Computed values

formula	system	functional	remark	result
amorphous InGaZnO4 with 6.9 OH per nm²	B atom (in B2H5; bonded to 3 H and B, and to O of the surface) of reacted B2H6 (split into B2H5 (on O) and H (on Ga)), coverage 0.86 per nm²	PBEsol ΔSCF on r²SCAN+rVV10 geometries	its lab check passed, but had no case like this; one small patch, and a learned potential made the glass; the surface is metastable, as it has a lower form; other products may be lower	BE(B 1s) relative to E_vac of the surface prior to adsorption (single-line experimental calibration) 196.64 eV
α-cristobalite SiO2(101) with 4.9 single silanols per nm²	B atom (in C6H19BHfN3O2; bonded to 2 O, and to O of the surface) of the adsorbed product of the step B-O-H* + Hf(NMe2)4 → B-O-Hf(NMe2)3* + HNMe2 (earlier: BCl3 binds at O-H and loses Cl as HCl, then H2O replaces the grafted group's Cl with OH, releasing HCl (twice)), coverage 0.61 per nm²	PBEsol ΔSCF on r²SCAN+rVV10 geometries	its lab check passed, but had no case like this; the product may have lower forms; less sure, as electrons probably drifted into a level that the hole pulls down	BE(B 1s) relative to E_vac of the surface prior to adsorption (single-line experimental calibration) 198.22 eV
clean C54-TiSi2(001) slab	B atom (bonded to 4 H and B) of intact adsorbed B2H6, coverage 0.64 per nm²	PBEsol ΔSCF on r²SCAN+rVV10 geometries	its lab check passed, but had no case like this; the thin slab distorts; the surface is metastable, as it has a lower form; at best metastable, as a reacted form is lower; a charge-transfer final state, so the main line may lie higher	B 1s core-level binding energy (CLBE, Fermi-level reference, aligned to one measured peak) 189.61 eV
bare (0001)-oriented ruthenium surface	B atom (bonded to 3 Cl, and to 3 Ru of the surface) of intact adsorbed BCl3, coverage 0.99 per nm²	RPBE ΔSCF on r²SCAN+rVV10 geometries	its lab check passed, but had no case like this; at best metastable, as a reacted form is lower	B 1s core-level binding energy (CLBE, Fermi-level reference, aligned to one measured peak) 192.00 eV
bare monoclinic HfO2(-111)	B atom (bonded to 3 Cl, and to O of the surface) of intact adsorbed BCl3, coverage 0.76 per nm²	r²SCAN ΔSCF on r²SCAN+rVV10 geometries	its lab check passed, but had no case like this	BE(B 1s) relative to E_vac of the surface prior to adsorption (single-line experimental calibration) 197.89 eV
Si(100)-(2×1):H,OH with one of each on every dimer and all OH along the same edge of the row	B atom (bonded to 3 H, and to O of the surface) of intact adsorbed BH3, coverage 0.85 per nm²	r²SCAN ΔSCF on r²SCAN+rVV10 geometries	its lab check passed, but had no case like this	BE(B 1s) relative to E_vac of the surface prior to adsorption (single-line experimental calibration) 193.47 eV
Si3N4(0001) (β phase, NH2: 6.0 nm⁻², NH: 6.0 nm⁻²)	B atom (bonded to 3 C, and to N of the surface) of intact adsorbed BMe3, coverage 0.67 per nm²	r²SCAN ΔSCF on r²SCAN+rVV10 geometries	its lab check passed, but had no case like this	BE(B 1s) relative to E_vac of the surface prior to adsorption (single-line experimental calibration) 192.22 eV
p(2×1)-O/Mo(110) (0.5 ML, threefold hollow)	B atom (bonded to 3 F, and to O of the surface) of intact adsorbed BF3, coverage 0.89 per nm²	RPBE ΔSCF on r²SCAN+rVV10 geometries	its lab check passed, but had no case like this	B 1s core-level binding energy (CLBE, Fermi-level reference, aligned to one measured peak) 193.77 eV
bare Rh(111)	B atom (bonded to 3 C, and to 3 Rh of the surface) of intact adsorbed BMe3, coverage 1.01 per nm²	RPBE ΔSCF on r²SCAN+rVV10 geometries	its lab check passed, but had no case like this	B 1s core-level binding energy (CLBE, Fermi-level reference, aligned to one measured peak) 189.06 eV
gaseous borazine	B atom (bonded to H and 2 N; one of 3 alike), isolated molecule	r²SCAN ΔSCF on r²SCAN+rVV10 geometries	-	vacuum-referenced B 1s core-level binding energy calibrated against one experimental peak 196.15 eV; B 1s BE shift from B with 3 bonded Cl neighbors in BCl3 vapor -3.83 eV; initial-state component of the B 1s binding energy shift with respect to B coordinated by 3 Cl atoms in gaseous BCl3 -4.22 eV; final-state contribution to the B 1s core-level shift relative to B bonded to 3 Cl in gas-phase BCl3 0.39 eV
bare NiAl(110)	B atom (bonded to 3 Cl, and to Ni of the surface) of intact adsorbed BCl3, coverage 1.08 per nm²	RPBE ΔSCF on r²SCAN+rVV10 geometries	its lab check passed, but had no case like this	B 1s core-level binding energy (CLBE, Fermi-level reference, aligned to one measured peak) 191.51 eV
Ir(111)-(2×2) with 0.25 ML of O in fcc sites	B atom (in B2H4; bonded to 4 H and B) of reacted B2H6 (split into B2H4 (on Ir and O) and 2 × H (on Ir)), coverage 0.98 per nm²	r²SCAN ΔSCF on r²SCAN+rVV10 geometries	its lab check passed, but had no case like this; other products may be lower	B 1s core-level binding energy (CLBE, Fermi-level reference, aligned to one measured peak) 188.03 eV
hydroxylated monoclinic ZrO2(-111) surface (4.5 bridging OH/nm²)	B atom (in B2H6; bonded to 4 H, and to Zr of the surface) of reacted B2H6 (rearranged), coverage 0.75 per nm²	HSE06 ΔSCF on r²SCAN+rVV10 geometries	its lab check passed, but had no case like this; other products may be lower	BE(B 1s) relative to E_vac of the surface prior to adsorption (single-line experimental calibration) 193.28 eV
clean RuAl(110)	B atom (in B2H4; bonded to 3 H and B, and to Ru of the surface) of reacted B2H6 (split into B2H4 (on Ru) and 2 × H (on Ru)), coverage 1.00 per nm²	RPBE ΔSCF on r²SCAN+rVV10 geometries	its lab check passed, but had no case like this; other products may be lower	B 1s core-level binding energy (CLBE, Fermi-level reference, aligned to one measured peak) 188.56 eV
Si0.5Ge0.5(001)/SiO2 heterostructure with the Si0.5Ge0.5 epitaxially strained to Si	added B atom (bonded to 2 Si at 1.94 to 1.97 Å and 1 Ge at 2.07 Å; 1.1 Å into the Si0.5Ge0.5 from the interface) at a Si dangling bond (backed by two Si and one Ge, a centre of the Pb family) with B in place of the Si (charge -1; spin moment 1 μB; 1.1 Å into the Si0.5Ge0.5 from the interface) in a stack	PBEsol ΔSCF on HSE06 geometries	atoms' shifts narrowly missed their lab check; one small model of the interface; the alloy is an ordered stand-in; the mean of any spin-split line	B 1s binding energy relative to the Si0.5Ge0.5 VBM, calibrated to one measured peak 187.93 eV
gaseous borane (BH3)	B atom (bonded to 3 H), isolated molecule	r²SCAN ΔSCF on r²SCAN+rVV10 geometries	-	vacuum-referenced B 1s core-level binding energy calibrated against one experimental peak 197.84 eV; B 1s BE shift from B with 3 bonded Cl neighbors in BCl3 vapor -2.14 eV; initial-state component of the B 1s binding energy shift with respect to B coordinated by 3 Cl atoms in gaseous BCl3 -3.79 eV; final-state contribution to the B 1s core-level shift relative to B bonded to 3 Cl in gas-phase BCl3 1.65 eV